[transition-state theory on ωB97M-V//PBE0-D3(BJ)] gas-phase reaction GaMe2(OiPr) + H2O → GaMe2(OH) + iPrOH (remark: not checked against measurements; the saddle lies below the separated products; the reactants first form a complex; the barrier from the reactants' complex may be much higher): decadic logarithm of the rate per molecule (s⁻¹) at T = 200 °C with 100 Pa of the co-reactant = 5.7, decadic logarithm of the rate per molecule (s⁻¹) at T = 300 °C with 100 Pa of the co-reactant = 5.0, decadic logarithm of the rate per molecule (s⁻¹) at T = 400 °C with 100 Pa of the co-reactant = 4.6
[transition-state theory on ωB97M(2)//ωB97M-V] gas-phase reaction AlCl3 + H2S → AlCl2(SH) + HCl (remark: not checked against measurements; the saddle lies below the separated products; the barrier from the reactants' complex may be much higher): decadic logarithm of the rate per molecule (s⁻¹) at T = 200 °C with 100 Pa of the co-reactant = 0.7, decadic logarithm of the rate per molecule (s⁻¹) at T = 300 °C with 100 Pa of the co-reactant = 1.1, decadic logarithm of the rate per molecule (s⁻¹) at T = 400 °C with 100 Pa of the co-reactant = 1.4
[transition-state theory on CCSD(T)//PBE0-D3(BJ)] gas-phase reaction NbCl5 + H2 → NbHCl4 + HCl (remark: not checked against measurements): decadic logarithm of the rate per molecule (s⁻¹) at T = 200 °C with 100 Pa of the co-reactant = -8.0, decadic logarithm of the rate per molecule (s⁻¹) at T = 300 °C with 100 Pa of the co-reactant = -5.9, decadic logarithm of the rate per molecule (s⁻¹) at T = 400 °C with 100 Pa of the co-reactant = -4.4
[transition-state theory on ωB97M(2)//PBE0-D3(BJ)] gas-phase reaction GaH3 + NH3 → GaH2(NH2) + H2 (remark: not checked against measurements; the barrier from the reactants' complex may be much higher): decadic logarithm of the rate per molecule (s⁻¹) at T = 200 °C with 100 Pa of the co-reactant = -4.2, decadic logarithm of the rate per molecule (s⁻¹) at T = 300 °C with 100 Pa of the co-reactant = -2.8, decadic logarithm of the rate per molecule (s⁻¹) at T = 400 °C with 100 Pa of the co-reactant = -1.9
[transition-state theory on CCSD(T)//PBE0-D3(BJ)] gas-phase reaction P(OEt)3 + NH3 → P(NH2)(OEt)2 + EtOH (remark: not checked against measurements; the barrier from the reactants' complex may be much higher): decadic logarithm of the rate per molecule (s⁻¹) at T = 200 °C with 100 Pa of the co-reactant = -21.8, decadic logarithm of the rate per molecule (s⁻¹) at T = 300 °C with 100 Pa of the co-reactant = -17.7, decadic logarithm of the rate per molecule (s⁻¹) at T = 400 °C with 100 Pa of the co-reactant = -14.7
[transition-state theory on ωB97M(2)//PBE0-D3(BJ)] gas-phase reaction Al(tBu)3 + H2O → Al(tBu)2(OH) + isobutane (remark: not checked against measurements; the reactants first form a complex; the barrier from the reactants' complex may be much higher): decadic logarithm of the rate per molecule (s⁻¹) at T = 200 °C with 100 Pa of the co-reactant = 3.3, decadic logarithm of the rate per molecule (s⁻¹) at T = 300 °C with 100 Pa of the co-reactant = 3.1, decadic logarithm of the rate per molecule (s⁻¹) at T = 400 °C with 100 Pa of the co-reactant = 3.0
[transition-state theory on CCSD(T)//PBE0-D3(BJ)] gas-phase reaction Ge(OMe)4 + H2O → Ge(OH)(OMe)3 + MeOH (remark: not checked against measurements; the barrier from the reactants' complex may be much higher): decadic logarithm of the rate per molecule (s⁻¹) at T = 200 °C with 100 Pa of the co-reactant = -4.9, decadic logarithm of the rate per molecule (s⁻¹) at T = 300 °C with 100 Pa of the co-reactant = -3.6, decadic logarithm of the rate per molecule (s⁻¹) at T = 400 °C with 100 Pa of the co-reactant = -2.7
[transition-state theory on PBE0-D3(BJ)] the gas-phase reaction Al(dmap)3 + H2O → Al(OH)(dmap)2 + Hdmap, dmap: 1-dimethylamino-2-propoxo (remark: not checked against measurements; the barrier from the reactants' complex may be much higher): decadic logarithm of the rate per molecule (s⁻¹) at T = 200 °C with 100 Pa of the co-reactant = -1.3, decadic logarithm of the rate per molecule (s⁻¹) at T = 300 °C with 100 Pa of the co-reactant = -0.8, decadic logarithm of the rate per molecule (s⁻¹) at T = 400 °C with 100 Pa of the co-reactant = -0.5
[transition-state theory on CCSD(T)//PBE0-D3(BJ)] gas-phase reaction SiH2I2 + NH3 → SiHI2(NH2) + H2 (remark: not checked against measurements; the barrier from the reactants' complex may be much higher): decadic logarithm of the rate per molecule (s⁻¹) at T = 200 °C with 100 Pa of the co-reactant = -14.3, decadic logarithm of the rate per molecule (s⁻¹) at T = 300 °C with 100 Pa of the co-reactant = -11.2, decadic logarithm of the rate per molecule (s⁻¹) at T = 400 °C with 100 Pa of the co-reactant = -9.1
[transition-state theory on ωB97M(2)//PBE0-D3(BJ)] gas-phase reaction PtMe2(cod) + HF → PtMeF(cod) + CH4, cod: 1,5-cyclooctadiene (remark: not checked against measurements; the barrier from the reactants' complex may be much higher): decadic logarithm of the rate per molecule (s⁻¹) at T = 200 °C with 100 Pa of the co-reactant = -6.7, decadic logarithm of the rate per molecule (s⁻¹) at T = 300 °C with 100 Pa of the co-reactant = -5.1, decadic logarithm of the rate per molecule (s⁻¹) at T = 400 °C with 100 Pa of the co-reactant = -3.9
[transition-state theory on PBE0-D3(BJ)] gas-phase reaction Rh(thd)(cod) + H2 → RhH(cod) + Hthd, cod: 1,5-cyclooctadiene, thd: 2,2,6,6-tetramethyl-3,5-heptanedionato (remark: not checked against measurements; the saddle lies below the separated products; oxidative addition wasn't searched): decadic logarithm of the rate per molecule (s⁻¹) at T = 200 °C with 100 Pa of the co-reactant = -6.8, decadic logarithm of the rate per molecule (s⁻¹) at T = 300 °C with 100 Pa of the co-reactant = -4.9, decadic logarithm of the rate per molecule (s⁻¹) at T = 400 °C with 100 Pa of the co-reactant = -3.5
[transition-state theory on PBE0-D3(BJ)//ωB97M-V] gas-phase reaction Se(NMe2)2 + H2O → Se(NMe2)(OH) + HNMe2 (remark: not checked against measurements; the barrier from the reactants' complex may be much higher): decadic logarithm of the rate per molecule (s⁻¹) at T = 200 °C with 100 Pa of the co-reactant = -11.9, decadic logarithm of the rate per molecule (s⁻¹) at T = 300 °C with 100 Pa of the co-reactant = -9.3, decadic logarithm of the rate per molecule (s⁻¹) at T = 400 °C with 100 Pa of the co-reactant = -7.4
[transition-state theory on PBE0-D3(BJ)] gas-phase reaction Se(OtBu)2 + H2O → Se(OH)(OtBu) + tBuOH (remark: not checked against measurements; the barrier from the reactants' complex may be much higher): decadic logarithm of the rate per molecule (s⁻¹) at T = 200 °C with 100 Pa of the co-reactant = -11.9, decadic logarithm of the rate per molecule (s⁻¹) at T = 300 °C with 100 Pa of the co-reactant = -9.4, decadic logarithm of the rate per molecule (s⁻¹) at T = 400 °C with 100 Pa of the co-reactant = -7.7
[transition-state theory on CCSD(T)//PBE0-D3(BJ)] gas-phase reaction Al(OtBu)3 + NH3 → Al(NH2)(OtBu)2 + tBuOH (remark: not checked against measurements; the saddle lies below the separated products; the reactants first form a complex; the barrier from the reactants' complex may be much higher): decadic logarithm of the rate per molecule (s⁻¹) at T = 200 °C with 100 Pa of the co-reactant = 3.8, decadic logarithm of the rate per molecule (s⁻¹) at T = 300 °C with 100 Pa of the co-reactant = 4.8, decadic logarithm of the rate per molecule (s⁻¹) at T = 400 °C with 100 Pa of the co-reactant = 4.6
[transition-state theory on PBE0-D3(BJ)] gas-phase reaction MoCp2H2 + H2 → MoCpH3 + CpH (remark: not checked against measurements; the saddle lies below the separated products; a ground state's spin is unsure; the products need a change of spin; oxidative addition wasn't searched): decadic logarithm of the rate per molecule (s⁻¹) at T = 200 °C with 100 Pa of the co-reactant = -22.7, decadic logarithm of the rate per molecule (s⁻¹) at T = 300 °C with 100 Pa of the co-reactant = -16.6, decadic logarithm of the rate per molecule (s⁻¹) at T = 400 °C with 100 Pa of the co-reactant = -12.4
[transition-state theory on CCSD(T)//PBE0-D3(BJ)] gas-phase reaction GaF3 + H2O → GaF2(OH) + HF (remark: not checked against measurements; the saddle lies below the separated products; the reactants first form a complex; the barrier from the reactants' complex may be much higher): decadic logarithm of the rate per molecule (s⁻¹) at T = 200 °C with 100 Pa of the co-reactant = 6.1, decadic logarithm of the rate per molecule (s⁻¹) at T = 300 °C with 100 Pa of the co-reactant = 5.9, decadic logarithm of the rate per molecule (s⁻¹) at T = 400 °C with 100 Pa of the co-reactant = 5.5
[transition-state theory on ωB97M(2)//PBE0-D3(BJ)] gas-phase reaction TeBr2 + NH3 → TeBr(NH2) + HBr (remark: not checked against measurements; the barrier from the reactants' complex may be much higher): decadic logarithm of the rate per molecule (s⁻¹) at T = 200 °C with 100 Pa of the co-reactant = -10.1, decadic logarithm of the rate per molecule (s⁻¹) at T = 300 °C with 100 Pa of the co-reactant = -7.9, decadic logarithm of the rate per molecule (s⁻¹) at T = 400 °C with 100 Pa of the co-reactant = -6.3
[transition-state theory on PBE0-D3(BJ)] gas-phase reaction ZrI4 + HF → ZrFI3 + HI (remark: not checked against measurements; the barrier from the reactants' complex may be much higher): decadic logarithm of the rate per molecule (s⁻¹) at T = 200 °C with 100 Pa of the co-reactant = 2.8, decadic logarithm of the rate per molecule (s⁻¹) at T = 300 °C with 100 Pa of the co-reactant = 3.0, decadic logarithm of the rate per molecule (s⁻¹) at T = 400 °C with 100 Pa of the co-reactant = 3.1
[transition-state theory on r²SCAN-D4//PBE0-D3(BJ)] gas-phase reaction Te(NMe2)2 + H2O → Te(NMe2)(OH) + HNMe2 (remark: not checked against measurements; the barrier from the reactants' complex may be much higher): decadic logarithm of the rate per molecule (s⁻¹) at T = 200 °C with 100 Pa of the co-reactant = 0.4, decadic logarithm of the rate per molecule (s⁻¹) at T = 300 °C with 100 Pa of the co-reactant = 0.8, decadic logarithm of the rate per molecule (s⁻¹) at T = 400 °C with 100 Pa of the co-reactant = 1.1
[transition-state theory on PBE0-D3(BJ)//ωB97M-V] the gas-phase reaction TiH4 + H2S → TiH3(SH) + H2 (remark: not checked against measurements; the reactants first form a complex; a lower saddle may have been missed; the barrier from the reactants' complex may be much higher; at the collision or kT/h limit): decadic logarithm of the rate per molecule (s⁻¹) at T = 200 °C with 100 Pa of the co-reactant = 6.9, decadic logarithm of the rate per molecule (s⁻¹) at T = 300 °C with 100 Pa of the co-reactant = 6.9, decadic logarithm of the rate per molecule (s⁻¹) at T = 400 °C with 100 Pa of the co-reactant = 6.8
[transition-state theory on PBE0-D3(BJ)] gas-phase reaction BiH3 + NH3 → BiH2(NH2) + H2 (remark: not checked against measurements; the barrier from the reactants' complex may be much higher): decadic logarithm of the rate per molecule (s⁻¹) at T = 200 °C with 100 Pa of the co-reactant = -14.5, decadic logarithm of the rate per molecule (s⁻¹) at T = 300 °C with 100 Pa of the co-reactant = -11.3, decadic logarithm of the rate per molecule (s⁻¹) at T = 400 °C with 100 Pa of the co-reactant = -9.1
[transition-state theory on ωB97M-V//PBE0-D3(BJ)] gas-phase reaction PH3 + NH3 → PH2(NH2) + H2 (remark: not checked against measurements; the barrier from the reactants' complex may be much higher): decadic logarithm of the rate per molecule (s⁻¹) at T = 200 °C with 100 Pa of the co-reactant = -25.7, decadic logarithm of the rate per molecule (s⁻¹) at T = 300 °C with 100 Pa of the co-reactant = -20.6, decadic logarithm of the rate per molecule (s⁻¹) at T = 400 °C with 100 Pa of the co-reactant = -17.0
[transition-state theory on ωB97M(2)//PBE0-D3(BJ)] the gas-phase reaction Ru(EtCp)Et(CO)2 + H2 → Ru(EtCp)H(CO)2 + C2H6 (remark: not checked against measurements; oxidative addition wasn't searched): decadic logarithm of the rate per molecule (s⁻¹) at T = 200 °C with 100 Pa of the co-reactant = -18.6, decadic logarithm of the rate per molecule (s⁻¹) at T = 300 °C with 100 Pa of the co-reactant = -14.6, decadic logarithm of the rate per molecule (s⁻¹) at T = 400 °C with 100 Pa of the co-reactant = -11.8
[transition-state theory on PBE0-D3(BJ)] gas-phase reaction Sn(NEt2)4 + HF → SnF(NEt2)3 + HNEt2 (remark: not checked against measurements; the reactants first form a complex; the barrier from the reactants' complex may be much higher): decadic logarithm of the rate per molecule (s⁻¹) at T = 300 °C with 100 Pa of the co-reactant = 6.7, decadic logarithm of the rate per molecule (s⁻¹) at T = 400 °C with 100 Pa of the co-reactant = 6.0